FeMn in Cmmm was studied in GGA-PBEsol (remark: doubtful), where its N(E) within ~0.2 eV of EF equals 0.976 states/eV per atom and its maximum local spin moment equals 1.421 μB.
VWRhPd in Pmmm was studied in HSE06 hybrid DFT, where its formation energy from the elements equals -0.20 eV atom⁻¹.
Within PET-OMAD-S (machine-learned potential), SnLiAs in R-3m (ε_biax = -3% in the (10-10) plane) (remark: without LO-TO splitting) is found to have an ω_max(Γ) of 360 cm^-1.
Si2Te in Cmcm was studied in optB88-vdW, where its theoretical Eg equals 0.00 eV.
Within BEEF-vdW, TaMgN2 in R-3m is found to have a lowest zone-centre optic mode frequency (negative when imaginary) of 202.5 cm^-1.
Hg4Se2STe in Pm was studied in PBE0, where its average volume per atom equals 29.9 Å³/atom.
Within GGA-PBEsol, TaK3Se3S in Cm is found to have an average volume per atom of 31.8 Å³/atom.
Within rigid-ion Morse (force field), SnZn4GeO8 in C2/m is found to have an average volume per atom of 10.8 Å³/atom.
Within HSE06 hybrid DFT, Bi2AuGa in R3m (at 6 gigapascals) is found to have a lowest zone-centre optic mode frequency (negative when imaginary) of 15.15 cm^-1.
Within GGA-PBEsol, SnCuYSe2S in Cc (remark: doubtful) is found to have a mean electronic dielectric constant ε∞ of 11.81 and a static refractive index n(0) averaged over directions of 3.437.
Zr4GeSi in I422 was studied in PET-OMat-S (machine-learned potential), where its stiffness matrix element C44 equals 101.3 GPa, its VRH Poisson's ratio equals 0.214, its aggregate compressional wave velocity VP equals 6.034 km s⁻¹, its polycrystalline transverse sound velocity equals 3.639 km s⁻¹ and its θD from the mean sound velocity equals 442.7 K.
Within PBEsol+DMFT, HfNbO4 in I-4m2 (at 16 GPa) is found to have a largest lasting magnetic moment of any d shell in the paramagnetic regime of 0.379 μB, a maximum equal-time d-shell moment of 1.480 μB and a m*/m_band of 1.375.
Within GGA-PBEsol, Ba3Zn3SbAs2H3 in R3 (remark: doubtful) is found to have a mean electronic dielectric constant ε∞ of 11.71 and a static refractive index n(0) averaged over directions of 3.421.
Fe2CdSiP in I4mm was studied in HSE06 hybrid DFT, where its average volume per atom equals 13.3 Å³/atom.
Within r2SCAN+D4, CdZn2Se3 in Cmc21 is found to have an average volume per atom of 24.3 Å³/atom.
YRuCu in Imma (+2% biaxial strain in the (001) plane) was studied in HISS, where its average volume per atom equals 17.4 Å³/atom.